PSe3Y4 (Pm-3m) was studied in PBE, where its G_Hill equals 43.34 GPa, its Hill Young's modulus E_H equals 110.5 GPa, its c11 equals 197.6 GPa, its c12 equals 23.56 GPa and its c44 equals 26.08 GPa.

CoNiCu (I4mm) was studied in PET-OMat-S (machine-learned potential), where its G_Hill equals 77.35 GPa, its Hill Young's modulus E_H equals 202.2 GPa, its c11 equals 307.2 GPa, its c12 equals 79.01 GPa, its c13 equals 143.3 GPa and its c33 equals 228.3 GPa.